Calculated properties

Formula  Space group  Case  Method  Remark  Result
isolated Cu adatom on Ti(0001) at an A step (square microfacet)  -  -  transition-state theory on r²SCAN+rVV10 with PBEsol's prefactor  this method missed its lab check on barriers; the prefactor is assumed, and may be tenfold off  per-path rate constant for interlayer exchange down the step at 25 °C 2.6e+08 s⁻¹; per-path rate constant for interlayer exchange down the step at 100 °C 1.6e+09 s⁻¹; per-path rate constant for interlayer exchange down the step at 250 °C 1.3e+10 s⁻¹; per-path rate constant for interlayer exchange down the step at 400 °C 4e+10 s⁻¹
amorphous phase of Y2O3  -  one He atom, at one cell's bottleneck, in a ring of 3 Y and 3 O atoms, centred 1.93 Å from the nearest atom of the undisturbed glass, closest contact He to O 2.12 Å  r²SCAN on r²SCAN+rVV10 geometries  not checked against measurements; a learned potential made the glass  permeation activation energy E_P (maximum along the most favorable pathway through the glass, measured from the free gas) 1.46 eV; E_a for diffusion (highest transition state on the easiest route through the glass vs. the most stable site) 1.13 eV
bare (100)-oriented MgO surface  -  ordered monolayer of the amine C10H6F17N (R-NH2 → RNH2*, R = 1H,1H,2H,2H-perfluorodecyl), coverage 2.84 molecules nm⁻², 1 per surface cell  rev-vdW-DF2  -  no. of gauche bonds in tails 1 per cell; mean number of surface anchoring bonds 1 per molecule; bond distance between the adsorbate N and the surface Mg 2.27 angstrom
thermal ALD of Mo on Mo(110) using Mo(C6H6)2 and HCOOH  -  doses: 10 Pa for 2 s then 100 Pa for 10 s, with 5 s purges  a mean-field microkinetic model on RPBE//rev-vdW-DF2 (worse than guessing on published processes)  this model missed its lab check; the model has no sink for the precursor's carbon, so any that stays limits growth; saturation is unsure, as dense layers rebuild the surface; unlimited, CVD-like growth from an endless supply of gas, with solid Mo4O11 favoured; not yet steady  net per-cycle Mo growth at 100 °C 3.4 atoms/nm²
AlAs  F-43m, #216  cleavage along the (111) plane, stepped fracture surface, in-plane cell vectors of 8.03 and 8.03 Å at 60° to each other  r2SCAN meta-GGA  not checked against measurements; may depend on the slab's thickness  relaxed W_sep (two-surface total, lowest-energy r2SCAN geometry found) 2.04 J/m²
a free-standing (011) film of 8 cation layers cut from polar orthorhombic (Pca21) ZrO2  -  polar axis c, with 1 × (O²⁻ added on the positive face and O²⁻ taken off on the negative face) per 38 Å² cell  PBEsol on r²SCAN+rVV10 geometries  not checked against measurements; includes the effect of the field from its faces' net charge; the bare film is only metastable; it may have no barrier to the lower form; only metastable  ΔE per added surface charge pair vs. the bare slab (ΔE < 0 is favorable) 0.084 eV
a-In–Ga–Zn–O with cation ratio In:Ga:Zn = 3:1:1  -  O atom (bonded to 1 In, 1 Ga and 1 Zn; 3.45 Å from the defect) at interstitial H (charge -1; as H on metal; nearest metals Zn at 1.6 Å, In at 2.0 Å, In at 2.7 Å, Ga at 3.1 Å and In at 3.4 Å)  r2SCAN meta-GGA  not checked against measurements; a learned potential made the glass; usually not the lowest form at this charge; without the cell's charged background, about 0.2 eV higher per unit of positive charge; with the core hole its sign may differ  initial-state O 1s core-level shift (CLS) from the mean O binding energy in the defect-free film -0.20 eV; O 1s BE shift (initial state only, same atom, defective minus pristine) -0.03 eV
one adsorbed Mn atom on an Ir(110) substrate  -  -  DFT (PBEsol)  -  minimum adatom–Ir distance in the ground-state adsorption geometry 2.47 angstrom; height h at the preferred adsorption site, above the top atom of the clean surface 1.23 angstrom; Bader partial charge at the energetically preferred site 0.71 e; absolute value of the Hirshfeld-projected spin moment on the adatom, most stable site 3.75 μ_B
clean (110)-oriented AlAs surface  -  neutral Si atom on As's site, A = 1.36 nm² per surface cell  r²SCAN+rVV10  includes a rearrangement of the surface  net atomic charge of Si from Bader analysis, second layer -2.12 e
reaction HF* → F* + H* on Ru/Si-terminated CsCl-type RuSi(110) precovered with 14.4 F per nm²  -  in-plane cell area 0.97 nm²  RPBE//rev-vdW-DF2  the layer has a lower arrangement that the search missed; the surface itself rearranges; counts from the reactant's rearranged layer; the search may have missed a lower arrangement of the layer; may include a further rebuilding of the surface; the layer is metastable  transition-state energy referenced to the vapor-phase reactant 1.82 eV
Si0.5Ge0.5(100)-(2×1), with one Cl on each dimer atom  -  etch step (*Ge)GeCl3 + H(g) → *Ge• + GeHCl3(g) (H• breaking the last Ge-Ge back bond; once the site has reacted with 2 Cl2), at a site with one Ge that starts bonded to Cl at 2.17, Cl at 2.17, Cl at 2.19 and Ge at 2.57 Å, whose 2.57 Å bond breaks, 1.22 nm² cell  HSE06-D3(BJ)//r²SCAN+rVV10  not checked against measurements; includes the strain of a crowded layer; one random arrangement of the alloy  reactant adsorption energy (negative if bound) -0.02 eV
Ge(111) covered by 1 ML Br (one per top Ge atom)  -  etch step (*Ge)3GeBr + NH3(g) → (*Ge)3Ge(NH2) + HBr(g) (NH3 replacing Br), surface area of 1.25 nm² per cell  r²SCAN+rVV10  not checked against measurements; other bonds change too  energy of reaction between the separated reactants and the separated products 0.78 eV; energy of reaction from the isolated reactants to the adsorbed products, without desorption 0.42 eV; desorption energy of the volatile product 0.35 eV
amorphous Hf0.5Zr0.5O2 on amorphous SiO2  -  O atom (bonded to 1 Zr at 2.05 Å and 2 Hf at 2.11 to 2.13 Å; 5.1 Å from the defect's centre; 2.8 Å into the amorphous Hf0.5Zr0.5O2 from the interface) at an O vacancy (charge 0; 5.6 Å into the amorphous Hf0.5Zr0.5O2 from the interface) in a stack  r²SCAN ΔSCF on HSE06 geometries  atoms' shifts narrowly missed their lab check; one small model of the interface; includes a wider rearrangement of the stack  O 1s binding energy shift with respect to the same atom without the defect 0.13 eV
bare θ-TaN(0001), Ta termination  -  ordered monolayer of the amine C6H7N (R-NH2 → RNH2*, R = phenyl), coverage 3.36 molecules nm⁻², 1 per surface cell  BEEF-vdW on rev-vdW-DF2 geometries  not checked against measurements; the uncoated surface has a lower, rebuilt form; a ring has leant over, and binds through its carbons  per-molecule reaction energy ΔE_r (from the uncoated surface and gaseous reactant, ΔE_r < 0 favorable) -1.90 eV
ligand-exchange intermediate for TaI5(g) + BCl3(g) → TaClI4(g) + BCl2I(g)  -  S = 0, new bonds formed and old bonds not yet broken  ωB97X-D3(BJ)  -  relative entropy at 298 K and 1 bar (vs. separated reactants) -161.5 J/(mol K); sum of Hirshfeld charges on the atoms of the first reactant 0.18 e
W(NtBu)2(NMe2)2 adsorbed on amorphous Al2O3 with 7.2 F per nm²  -  molecular adsorption, coverage 0.45 nm⁻²  r²SCAN+rVV10  not checked against measurements; one small patch, and a learned potential made the glass; the surface is metastable, as it has a lower form  adsorption energy (negative if bound) -2.33 eV
MoP  P-6m2, #187  Hf diffusion via vacancies, substituting for Mo, as a complex with a vacant Mo site  RPBE on r²SCAN geometries  the same calculation in r2SCAN missed its lab check; a structure wasn't relaxed in its final electronic state; a saddle isn't fully relaxed  Q at fixed vacancy concentration 3.81 eV
2H-MoSe2 (P63/mmc) with P on 1.56% of the Se sites (5.0×10²⁰ cm⁻³)  -  bulk layered crystal, periodic array of neutral dopants, at the undoped r2SCAN+rVV10 lattice, no spin-orbit coupling  LAK on r²SCAN+rVV10 geometries  not checked against measurements  spin magnetic moment per dopant atom 0.26 μ_B; local magnetization on P 0.03 μ_B; magnetic moment on the atoms neighboring P 0.09 μ_B
the reaction W(C6H6)2(g) + 18 CH3CH(CH3)OH(g) → W(s) + 18 CH3C(CH3)O(g) + 12 CH4(g)  -  -  RPBE//rev-vdW-DF2  this method missed its lab check, putting depositions too far uphill  ΔE_el for the reaction -6.27 eV; free energy change of the reaction at 200 °C, 1 bar of each gas -17.26 eV; free energy change of the reaction at 300 °C, 1 bar of each gas -19.21 eV; free energy change of the reaction at 400 °C, 1 bar of each gas -21.14 eV
amorphous InGaZnO4 with 6.9 OH per nm²  -  band of the Ga-O stretch of OH bonded to Ga and Hf (mixed with the Hf-O stretch of OH bonded to Ga and Hf; one mode per cell) at the reacting site after the step O-HfCl3* + H2O → O-HfCl2(OH)* + HCl (earlier: HfCl4 binds at O-H and loses Cl as HCl), 1.2 nm² cell  r²SCAN+rVV10  one small patch, and a learned potential made the glass; other bonds also changed, which the equation doesn't show; the product may have lower forms; less sure, as it couples to atoms that were held  relative contribution of the named vibration to the band 35 %
a-In–Ga–Zn–O with cation ratio In:Ga:Zn = 1:4:1  -  Ga atom (bonded to 4 O at 1.82 to 1.97 Å), quenched sample no. 6, free of defects  r2SCAN meta-GGA  such values missed their lab check; a learned potential made the glass  ⁷¹Ga quadrupolar coupling constant C_Q 25.1 MHz; EFG asymmetry parameter η 0.87
GaN in the NaCl (B1) structure containing 12.5% magnesium and 4.17% tungsten on the metal sites  -  zero stress, one Ga40Mg6W2N48 special quasirandom structure (SQS)  HSE06 on r²SCAN+rVV10 geometries  not checked against measurements  valence-band-edge shift from the wurtzite phase, referenced to the anions -0.10 eV; shift of the conduction band minimum from its wurtzite-phase value, referenced to the anions -0.13 eV
2H-AlN  -  Ag-for-Al substitution, charge -1, spin 1/2, about C3v symmetry, nucleus: Al with 4 N at 1.89 to 1.91 Å, 7.09 Å from the atom with the most spin  r²SCAN on HSE06 geometries  -  quadrupole coupling constant C_Q(²⁷Al) 1.33 MHz; local spin population from Voronoi analysis 0.004 electrons
adsorbate-free Ag(111) surface  -  ordered monolayer of the alkyne C12H5F17 (R-C≡CH → RCC* + ½ H2, R = 1H,1H,2H,2H-perfluorodecyl)  r²SCAN+rVV10 on rev-vdW-DF2 geometries  not checked against measurements; a small difference, which magnifies errors  energy change per molecule added on taking the packing density from 2.32 to 2.78 per nm² (negative if energy is released) -1.4 eV; energy change per molecule added on taking the packing density from 2.78 to 3.47 per nm² (negative if energy is released) -1.5 eV
ferroelectric Bi2O9SrTa2  -  Pt-for-Ta substitution  r²SCAN with HSE06 band edges  spin-orbit coupling matters here, and is left out; less sure for a partly filled d or f shell; the carriers may be the host's own; a charge may not be stable; the host's gap is unsure  (+1/+4) CTL above the VBM 0.63 eV; (+1/+4) CTL below the CBM 3.13 eV
an antiparallel bilayer of CdI2-type ZnCl2 in AbC AcB stacking  -  sites lettered from the bottom, anions in capitals  HSE06 on r²SCAN+rVV10 geometries  not checked against measurements  average electrostatic potential at the top-layer atoms relative to the bottom-layer atoms -2.3 mV
amorphous phase of GeSe2  -  one CO2 molecule  rev-vdW-DF2 on r²SCAN+rVV10 geometries  not checked against measurements; a learned potential made the glass; in some cells counted from a lower form of the glass, or the top is approximate, as no saddle converged  median of E_TS − E_gas for permeation over 5 cells (TS: highest point of the easiest path through the glass, gas: free-gas reference state) 0.43 eV; 5-cell median of the bottleneck energy on the easiest diffusion path through the glass, relative to the most stable site 0.84 eV
the first transition state in the aqueous cleavage of the Si-O bond of Si(OH)3-OH by acid hydrolysis with H3O⁺  -  no further explicit waters, etchant at 1 mol/L, associative path; at this point: Si-O forms  B3LYP-D4/C-PCM  -  length of the Si–O bond to the leaving group 1.755 angstrom; magnitude of the imaginary frequency ν‡ 68 cm^-1; interatomic distance r(Si-O) for the developing bond 2.926 angstrom; angle of the bond being formed to the leaving-group bond 162 °
Cl-substituted anatase TiO2 (I41/amd) ([Cl] = 4.6×10²⁰ cm⁻³, 0.781% of O sites)  -  periodic charge-neutral dopants, lattice of the undoped crystal from r2SCAN, site point group m, no spin-orbit coupling  TASK on r²SCAN geometries  not checked against measurements; another form is close in energy, and other methods may prefer it  impurity scattering potential for electrons (rms matrix element times cell volume) at q = 0.66 Å⁻¹ and 0.12 eV from the conduction band edge 27 eV Å³
In2O3 (amorphous)  -  O atom (bonded to 4 In; 2.66 Å from the defect) at interstitial H (charge -1; as H on metal; nearest metals In at 1.9 Å, In at 2.1 Å, In at 2.9 Å, In at 3.3 Å and In at 3.4 Å)  LAK on r²SCAN geometries  such values missed their lab check; a learned potential made the glass; usually not the lowest form at this charge  ¹⁷O QCC (C_Q) 1.88 MHz
Ta5N6  P63/mcm  Mn on Ta's site, the lowest of the inequivalent sites  optB86b-vdW on r²SCAN geometries  a structure wasn't relaxed in its final electronic state  atomic magnetic moment of manganese 3.76 μ_B
reaction Rh(C2H4)2(acac)* → Rh(CH3C(O)CHC(CH2)O)(C2H4)2* + H* on Rh(111) precovered with 5.1 C2H5 per nm²  -  1.57 nm² cell, acac: acetylacetonate  harmonic transition-state theory on r²SCAN+rVV10//rev-vdW-DF2  the same calculation in rev-vdW-DF2 missed its lab check on clean surfaces' barriers; the barrier may be too high, as the path starts above the reactants' lowest state; the slab's lower magnetic state isn't used; may be too fast, as any rise to the separated fragments isn't counted  log10 of the forward rate constant in s⁻¹ at 200 °C -0.4; log10 of the forward rate constant in s⁻¹ at 300 °C 1.7; log10 of the forward rate constant in s⁻¹ at 400 °C 3.3; log10 of the reactive sticking coefficient at 300 °C, neglecting site blocking by the layer -9.6